ZrTe2 (P-3m1) (+3% biaxial strain in the (0001) plane) was studied in PBE+D3(BJ), where its lowest optical phonon at the zone centre (negative if imaginary) equals 100.7 cm⁻¹.

Pb3Hf2SnO9 (P4/mmm) was studied in SevenNet-l3i5 (machine-learned potential), where its lowest optical phonon at the zone centre (negative if imaginary) equals -103.2 cm⁻¹.

ordered Ge0.5Si0.5S2 (P-4m2) was studied in r²SCAN+rVV10, where its lowest optical phonon at the zone centre (negative if imaginary) equals 44.50 cm⁻¹.

ordered Si0.125Ge0.875 (Pmm2) was studied in Tersoff (force field), where its lowest optical phonon at the zone centre (negative if imaginary) equals 109.7 cm⁻¹.

A sheet of W2Se3S was studied in PBE, where its lowest optical phonon at the zone centre (negative if imaginary) equals 101.0 cm⁻¹.

Within PET-MAD-S 1.6+D3(BJ) (machine-learned potential), Si2N2O (Cmc21) is found to have a lowest optical phonon at the zone centre (negative if imaginary) of 178.9 cm⁻¹.

Within PBE, CaSnO3 (Pm-3m) (on the lattice of SrSnO3) is found to have a lowest optical phonon at the zone centre (negative if imaginary) of -145.5 cm⁻¹.

aragonite-type LaBO3 was studied in r2SCAN, where its lowest optical phonon at the zone centre (negative if imaginary) equals 101.7 cm⁻¹.

Within SevenNet-0 (machine-learned potential), Pb5CdS6 (C2/m) is found to have a lowest optical phonon at the zone centre (negative if imaginary) of 11.26 cm⁻¹.

Within r2SCAN, SnZrO3 (Pm-3m) (at 5 GPa) is found to have a lowest optical phonon at the zone centre (negative if imaginary) of -204.5 cm⁻¹.

A sheet of MoS2 (-0.8% uniaxial strain in its plane, at right angles to a shortest lattice vector) was studied in SevenNet-l3i5 (machine-learned potential), where its lowest optical phonon at the zone centre (negative if imaginary) equals 245.2 cm⁻¹.

HfZr2N3 (Immm) was studied in PBEsol, where its lowest optical phonon at the zone centre (negative if imaginary) equals 140.3 cm⁻¹.

GaH2F (P4/mmm) was studied in PET-MAD-S 1.6 (machine-learned potential), where its lowest optical phonon at the zone centre (negative if imaginary) equals 131.1 cm⁻¹.

CaZn2PSb (P3m1) was studied in PET-MAD-S 1.6 (machine-learned potential), where its lowest optical phonon at the zone centre (negative if imaginary) equals 71.47 cm⁻¹.

Within PET-OMat-S (machine-learned potential), RuFe3Sn4 (R3) is found to have a lowest optical phonon at the zone centre (negative if imaginary) of 68.11 cm⁻¹.

Ag4OS (P-43m) was studied in PBE, where its lowest optical phonon at the zone centre (negative if imaginary) equals 29.18 cm⁻¹.